As12ReSn2Tc5 (Fmm2) by r2SCAN+rVV10 → lowest optical vibration at Γ 82 cm⁻¹, highest vibration at Γ, with the longitudinal shift 322 cm⁻¹
LaRhS3 (Cmcm) by r²SCAN → formation energy -1.5 eV/atom
CaHgLi (Imm2), wavelength: 633, thickness: 10 by GGA-PBEsol → least plasma energy over polarisations 3.97 eV, ratio of the second-greatest to the greatest of the three principal plasma energies 0.87, reflectance at 633 nm 79 %, plasmonic quality −ε1/ε2 at 633 nm 1.85, lightness L* 90, redness a* 0.00
Rb2ZrSnTe4 (C2/c) by r2SCAN, of the electrons alone, at long wavelengths → refractive index 2.708, birefringence 0.814
AlCdCl4 (P-1) by the Bethe-Salpeter equation (on r2SCAN's bands) → total oscillator strength of the first bright exciton 2.39 per nm³, height of the lowest singlet exciton above the lowest triplet 1229.4 meV, best-polarised oscillator strength of the first bright exciton 7.2 per nm³, binding energy of the lowest singlet exciton by the Bethe-Salpeter equation 1.022 eV, height of the first bright exciton above the lowest singlet 0.000 meV, separation of the lowest singlet from the first that isn't dark 0.000 meV
Sr2Mg2CuP3 (P63/mmc) by r²SCAN → mean electron effective mass 0.51 m_e
SbS2 (C2/m) by r²SCAN → electronic permittivity 11.97
Cl2F2InK (Cmcm) by HSE06 → calculated least direct gap 4.94 eV
delafossite AgFeO2 (R-3m) by r2SCAN+rVV10 → net magnetic moment 0.0 μB/atom
LaAs2O4I (Amm2) by G0W0 with spin-orbit coupling → calculated band gap 3.7 eV
Rb2MgCdI6 (Fm-3m) by an optimally tuned hybrid (PBE-based) → tuned share of exact exchange at short range 47.4 %, spread of the Wannier function that it's tuned on 2.37 Å²
Ca2ZnWN4 (P21/m) by r²SCAN → net magnetic moment 0.0 μB/atom